formula & case & functional & remark & VBM depth below vacuum [eV] \\
\hline
moly disulfide & ultrathin sheet, under an in-plane biaxial strain of +4.5% & HSE06 & - & 6.15 \\
indium gallium selenide InGaSe$_{2}$ & ultrathin sheet, uniaxial ε = +3.2% along the shortest lattice translation & HSE06@PBE & doubtful & 6.25 \\
MoW$_{2}$S$_{3}$Se$_{3}$ & ultrathin sheet, uniaxially strained in-plane by +2.4%, normal to a shortest lattice vector & BLYP & doubtful & 5.14 \\
Pb$_{2}$SSe & ultrathin sheet, under an in-plane biaxial strain of +1% & HSE06 & doubtful & 4.68 \\